{"formula": "WNbSe₄", "sg": "Pmmn", "xc": "r²SCAN+rVV10", "remark": "doubtful", "DOS near EF (about ±0.4 eV) [states/eV per atom]": 0.428}
{"formula": "AlAg₃", "sg": "Pmmn", "xc": "GGA-PBEsol", "DOS near EF (about ±0.2 eV) [states/eV per atom]": 0.298}
{"formula": "molybdenum", "case": "substitutional Re dopant, 1 out of 32", "xc": "r²SCAN", "DOS near EF (about ±0.4 eV) [states/eV per atom]": 0.626}
{"formula": "Ti₃SrBa₂O₉", "sg": "P-3m1", "xc": "LAK", "effective mass of electrons [m_e]": 0.66}
{"formula": "Nb₃Ta₃CN₅", "sg": "P4mm", "case": "Se-on-N substitution (site 4 of 5), 10% Se substitution", "xc": "GGA-PBEsol", "DOS near EF (about ±0.4 eV) [states/eV per atom]": 0.415}
{"formula": "titanium dihydride", "case": "slab model of the (101) surface, t ≈ 8 Å, outermost H atoms replaced with O", "xc": "LDA (VWN)", "remark": "doubtful", "DOS near EF (about ±0.2 eV) [states/eV per atom]": 0.338}
{"formula": "LaGeSi", "sg": "I-4m2", "xc": "SevenNet-l3i5 (machine-learned potential)", "volume per atom [Å^3/atom]": 23.1}
{"formula": "TiVS2Se2", "sg": "P3m1", "case": "Cl substituting for S (next to 3 Ti), 25% Cl", "xc": "PBE+D2", "DOS near EF (about ±0.4 eV) [states/eV per atom]": 0.415, "spin polarization near the Fermi level [%]": -5.10, "net magnetic moment of the simulation cell (spin only) [μB]": 2.562, "largest local spin magnetic moment μ_spin [μB]": 0.793}